First-principles data

Cr5GeB2 (I4/mcm) by GGA-PBEsol => G 147.9 GPa, E 373 GPa
trigonal Mg2MnF6 (P-31m, #162) by r²SCAN+U => G 44 GPa, E 113 GPa